Simulation summary

compound  case  functional  remark  result
Si0.5Ge0.5(100)-(2×1), with one H on each dimer atom  etch step (*Si)GeH3 + *Si-H → *Si + *Si + GeH4(g) (GeH4 leaving, with a neighbour's H; once the site has reacted with 2 H2), at the Ge that starts bonded to H at 1.53, H at 1.53, H at 1.54 and Si at 2.39 Å, whose 2.39 Å bond breaks, 1.22 nm² cell  transition-state theory on r2SCAN+rVV10  this method missed its lab check on barriers; one random arrangement of the alloy  log10 of the rate constant of crossing the barrier in s⁻¹ (25 °C) -20.6; log10 of the rate constant of crossing the barrier in s⁻¹ (250 °C) -5.8; log10 of the rate constant of crossing the barrier in s⁻¹ (600 °C) 2.2
α-cristobalite SiO2(101) surface with 4.9 single silanols/nm²  etch step (*O)3SiF + HF(g) + iPrOH(g) → (*O)2SiF2 + *OH + CH3(CH(CH3)(OH))(g) (HF breaking the Si-O back bond, with iPrOH as the proton's relay), supercell cross-section 1.63 nm²  transition-state theory on HSE06-D3(BJ)//r2SCAN+rVV10 with a ωB97M-V cluster correction  r2SCAN+rVV10 missed its lab check on barriers; a higher saddle may lie on the way; a lower path may exist; the products lie above the transition state  log10 of the rate constant of crossing the barrier in s⁻¹ (from the adsorbed state, 25 °C) -13.5; log10 of the rate constant of crossing the barrier in s⁻¹ (from the adsorbed state, 250 °C) -2.6; log10 of the rate constant of crossing the barrier in s⁻¹ (from the adsorbed state, 600 °C) 3.1
hydrogen-terminated Si(001)-2×1 surface  reaction H* + H* → H2(g) (recombinative desorption) with one atom from each of two neighbouring top atoms that aren't dimerised (SiH-H and SiH-H), periodic surface cell, 2.36 nm²  transition-state theory on ωB97M-V//r2SCAN+rVV10  r2SCAN+rVV10 missed its lab check on barriers; a lower path may exist  log10 of the rate constant of crossing the barrier in s⁻¹ (400 °C) -8.5; log10 of the rate constant of crossing the barrier in s⁻¹ (600 °C) -3.5; log10 of the rate constant of crossing the barrier in s⁻¹ (800 °C) -0.3; log10 of the rate constant of crossing the barrier in s⁻¹ (1000 °C) 1.9